First-principles data

compound, space group, functional, result
Sb1 Ti1 Zr1, "I4/mmm, No. 139", DFT (r2SCAN), resistivity times mean free path along worst axis 60.5 ×10⁻¹⁶ Ω m²
Ga2 Ta2 Zr1, "P4/mbm, No. 127", DFT (r2SCAN), resistivity times mean free path along worst axis 20.9 ×10⁻¹⁶ Ω m²
Cu2 Rh1 Sn4, "R-3m, No. 166", DFT (r2SCAN), resistivity times mean free path along worst axis 17.0 ×10⁻¹⁶ Ω m²
Mg1 Se8 Zr4, "C2/m, No. 12", DFT (r2SCAN), resistivity times mean free path along worst axis 328 ×10⁻¹⁶ Ω m²
Bi1 Ge3 La2 Pd4, "P-4m2, No. 115", DFT (r2SCAN), resistivity times mean free path along worst axis 26.1 ×10⁻¹⁶ Ω m²
PdSn4, Ccce, DFT (r2SCAN), resistivity times mean free path along worst axis 21.8 ×10⁻¹⁶ Ω m²
Ta2Fe, I4/mmm, DFT (r2SCAN), resistivity times mean free path along worst axis 21.2 ×10⁻¹⁶ Ω m²; spin polarisation of current -7 %
Ba2LaCu6, P6/mmm, DFT (r2SCAN), resistivity times mean free path along worst axis 18.2 ×10⁻¹⁶ Ω m²
As1 Sb2 Zr6, "Amm2, No. 38", DFT (r2SCAN), resistivity times mean free path along worst axis 25.1 ×10⁻¹⁶ Ω m²
Ni8Zn2Sn, C2/m, DFT (r2SCAN), resistivity times mean free path along worst axis 13.1 ×10⁻¹⁶ Ω m²; spin polarisation of current 66 %
Hf1 Nb2, "I4/mmm, No. 139", DFT (r2SCAN), resistivity times mean free path along worst axis 10.1 ×10⁻¹⁶ Ω m²
Ge3 Pr1 V1, "P63/mmc, No. 194", DFT (r2SCAN), resistivity times mean free path along worst axis 196 ×10⁻¹⁶ Ω m²
P1 S4 Y5, "I4/m, No. 87", DFT (r2SCAN), resistivity times mean free path along worst axis 13.6 ×10⁻¹⁶ Ω m²
Pd6Zn3In, P21/m, DFT (r2SCAN), resistivity times mean free path along worst axis 17.4 ×10⁻¹⁶ Ω m²
Ba3Pt4As4, Immm, DFT (r2SCAN), resistivity times mean free path along worst axis 62.7 ×10⁻¹⁶ Ω m²
Pd2RhSn, P4/mmm, DFT (r2SCAN), resistivity times mean free path along worst axis 10.6 ×10⁻¹⁶ Ω m²